Simulation summary

crystal  space group  theory  V/N [A^3/atom]
Ba₂Cu₃O₈Pb₂Y  P222₁  r²SCAN  15.3
kagome metal potassium vanadium antimonide  -  r²SCAN+rVV10  25.8